Task: estimate the SCAN result for Zn9In(CN2)10 (space group P1).
Answer: E_form -0.1 eV atom⁻¹